Computed values

B3P2N, 2D form by HSE06@PBE => theoretical lowest direct bandgap 1.515 eV
tetragonal Ca2TiSiO6 (No. 123) by GGA-PBE => formation enthalpy -2.92 eV/atom
cubic ordered Si0.5Sn0.5 (No. 225) by GGA-PBEsol => total density of states (TDOS) at E_F 0.544 states/eV per atom, average electron speed at the Fermi level 12.83 10⁵ m/s
monoclinic Fe7Co (No. 12), +1.5% [001] uniaxial strain by GGA-PBE => near-Fermi-level density of states (DOS, window half-width ≈ 0.2 eV) 0.779 states/eV per atom, spin polarization ratio near the Fermi energy 24.85 %, largest local magnetic moment (spin contribution) 2.468 μ_B, strain energy 1.581 meV/atom, uniaxial stress σ (positive in tension) 3.341 GPa
TiSnS4 (I-4) by GGA-PBEsol => conduction-band effective mass 0.65 m₀
tetragonal ordered Ba0.5Sr0.5HfO3 (No. 123) by HSE06@PBE => theoretical lowest direct bandgap 5.717 eV
Ba2LaTaO6 (Fm-3m) by GGA-PBE => theoretical bandgap 3.53 eV
orthorhombic ordered Ga0.8Al0.2As (No. 44), +1.5% [010] uniaxial strain by SevenNet-0 (machine-learned potential) => volume 23.9 A^3/atom
hexagonal Pd3Ru3GeSi2 (No. 174) by AM05 => total magnetic moment per atom 0.00 μ_B/atom
Ga2SeS, sheet, +2% uniaxial strain along a shortest lattice vector, other dimensions held by PW91 (remark: doubtful) => ionisation energy 5.90 eV
monoclinic ordered Cd0.5Zn0.5S (No. 6), ε_biax = +1.5% in the (001) plane by GGA-PBEsol => directionally averaged hole effective mass (harmonic mean) 0.345 m₀, strain energy 3.261 meV/atom, average in-plane stress (σ_xx + σ_yy)/2 (tensile > 0) 1.743 GPa
hexagonal AuGaS2 (No. 187) by PBE+D3(BJ) => near-Fermi-level density of states (DOS, window half-width ≈ 0.2 eV) 0.282 states/eV per atom